First-principles data

Q: What does optPBE-vdW give for PdNi5Se8 (space group I-4m2)?
A: The density of states within about 0.4 eV of the Fermi energy is 0.612 states/eV per atom.

Q: What does r2SCAN+rVV10 give for Ni5Pt3Si4 (space group I-42m)?
A: The density of states within about 0.4 eV of the Fermi energy is 0.416 states/eV per atom and the energy relative to the composition-weighted average of Pt2Si and Ni2Si in their I4/mmm forms is -26.13 meV atom⁻¹.

Q: What does HSE give for a neutral Ge-on-Ni antisite (5-fold site) in La2Ni3IrGe4 (space group P4mm) (30-atom cell)?
A: The density of states within about 0.4 eV of the Fermi energy is 0.443 states/eV per atom.

Q: What does r²SCAN give for Nb3Cr (space group Fm-3m)?
A: The density of states within about 0.4 eV of the Fermi energy is 1.182 states/eV per atom.

Task: estimate the r2SCAN+D4 result for In at the Al position (next to 1 N) in Al8C3N4 (space group R-3m) (1 in 24).
Answer: density of states within about 0.4 eV of the Fermi energy 0.088 states/eV per atom

Task: estimate the r2SCAN+D3(BJ)-ATM result for the neutral Ta vacancy (site 3 of 3) in Ta3Nb2TiC6 (space group P1) (24-atom cell).
Answer: density of states within about 0.4 eV of the Fermi energy 0.262 states/eV per atom

Q: What does HSE give for W substituting for Mo (14-fold site) in Mo4Cr3 (space group Cmmm) (1 in 16)?
A: The density of states within about 0.4 eV of the Fermi energy is 0.630 states/eV per atom.

Q: What does BLYP give for Pd2Cu7Sn3 (space group Imm2)?
A: The density of states within about 0.4 eV of the Fermi energy is 0.308 states/eV per atom.

Task: estimate the WC result for PdPtNi2Ge2 (space group P4mm).
Answer: density of states within about 0.4 eV of the Fermi energy 0.250 states/eV per atom

Task: estimate the LDA result for In4NAs2Sb (space group R3m).
Answer: density of states within about 0.4 eV of the Fermi energy 0.138 states/eV per atom

Q: What does r²SCAN give for CeNi2 (space group Fd-3m)?
A: The density of states within about 0.4 eV of the Fermi energy is 2.046 states/eV per atom.

Q: What does rMS-RPBEl give for a neutral C-on-Ge antisite (site 1 of 4) in Ge2Si3C2 (space group Cm) (42-atom cell)?
A: The density of states within about 0.4 eV of the Fermi energy is 0.114 states/eV per atom.

Q: What does SG4 give for Sr2Ca6RhAg (space group Fm-3m)?
A: The density of states within about 0.4 eV of the Fermi energy is 0.782 states/eV per atom.

Task: estimate the HSE result for a neutral interstitial C atom in La2Zn5Al3 (space group P-4m2) (30-atom cell).
Answer: density of states within about 0.4 eV of the Fermi energy 0.336 states/eV per atom

Q: What does r²SCAN give for Pb at the Ge position (site 2 of 2) in La5Ge2Sb (space group Fmmm) (1 in 8)?
A: The density of states within about 0.4 eV of the Fermi energy is 1.081 states/eV per atom.

Q: What does HSE03 give for the neutral Si vacancy (next to 1 Co, 3 Ni and 6 Si) in Ti2CoNi2Si10 (space group R-3m) (45-atom cell)?
A: The density of states within about 0.4 eV of the Fermi energy is 0.268 states/eV per atom.

Q: What does GGA-PBEsol give for TiV2Ta3Ge3 (space group Amm2)?
A: The density of states within about 0.4 eV of the Fermi energy is 0.827 states/eV per atom, the electron spin polarization in an energy window around E_F is 10.32 %, the largest local spin magnetic moment μ_spin is 0.802 Bohr magnetons and the energy relative to the composition-weighted average of TiTaGe and VTaGe in their P-62m forms is 17.36 meV atom⁻¹.

Task: estimate the GGA-PBEsol result for Au at the Pt position in Nb2Mn3Pt (space group R-3m) (1 in 4).
Answer: density of states within about 0.4 eV of the Fermi energy 1.128 states/eV per atom

Task: estimate the HSE result for the neutral Al vacancy (site 2 of 5) in ZnGa3Al12 (space group P4/mmm) (32-atom cell).
Answer: density of states within about 0.4 eV of the Fermi energy 0.355 states/eV per atom

Q: What does GGA-PBEsol give for Mg3HfZr2Ni3 (space group Amm2)?
A: The density of states within about 0.4 eV of the Fermi energy is 0.855 states/eV per atom and the energy relative to the composition-weighted average of MgZrNi and MgHfNi in their P-62m forms is 0.026 meV atom⁻¹.

Q: What does HSE give for Ag at the Mo position in MoAl5 (space group R-3c) (12.5% Ag)?
A: The density of states within about 0.4 eV of the Fermi energy is 0.247 states/eV per atom.

Task: estimate the HSE12 result for La2RhPt3Si4 (space group C222).
Answer: density of states within about 0.4 eV of the Fermi energy 0.366 states/eV per atom

Task: estimate the HSE result for Mo9NiSi6 (space group C2).
Answer: density of states within about 0.4 eV of the Fermi energy 0.417 states/eV per atom

Q: What does r²SCAN give for HfTiGe4 (space group C2/m)?
A: The density of states within about 0.4 eV of the Fermi energy is 0.540 states/eV per atom.

Q: What does LDA give for the neutral Ge vacancy (next to 2 C and 2 Si) in Ge5Si9C2 (space group Pmm2) (32-atom cell)?
A: The density of states within about 0.4 eV of the Fermi energy is 0.135 states/eV per atom.

Q: What does N12 give for the neutral Ni vacancy in YPt3Ni2 (space group P6/mmm) (36-atom cell)?
A: The density of states within about 0.4 eV of the Fermi energy is 0.907 states/eV per atom.

Task: estimate the HSE result for Cd at the Mg position in half-Heusler MgNiSb (6.25% Cd).
Answer: density of states within about 0.4 eV of the Fermi energy 0.378 states/eV per atom

Q: What does r²SCAN give for MgPd2Zn (space group P4/mmm)?
A: The density of states within about 0.4 eV of the Fermi energy is 0.227 states/eV per atom, the modulus of rigidity (Hill average) is 53.51 GPa, the E_Hill is 141.1 GPa, the elastic constant C11 is 186.9 GPa, the elastic constant C12 is 101.8 GPa and the elastic constant C13 is 111.2 GPa.

Q: What does HISS give for a neutral Ag vacancy in Pd5AuAg2 (space group Pbam) (32-atom cell)?
A: The density of states within about 0.4 eV of the Fermi energy is 0.551 states/eV per atom.

Task: estimate the r2SCAN+SOC result for Sb at the Si position (next to 3 Co, 5 Sc and 1 Si) in Sc3Co2Si3 (space group Cmcm) (1 in 18).
Answer: density of states within about 0.4 eV of the Fermi energy 0.591 states/eV per atom

Task: estimate the GGA-PBEsol result for the neutral Ru vacancy in Hf2RuZn (space group P4/mmm) (32-atom cell).
Answer: density of states within about 0.4 eV of the Fermi energy 0.492 states/eV per atom

Q: What does GGA-PBEsol give for the neutral Co vacancy in Fe5CoPt2 (space group I4/mmm) (32-atom cell)?
A: The density of states within about 0.4 eV of the Fermi energy is 1.166 states/eV per atom, the electron spin polarization in an energy window around E_F is -28.21 %, the net spin magnetisation per cell is 59.82 Bohr magnetons and the largest local spin magnetic moment μ_spin is 2.703 Bohr magnetons.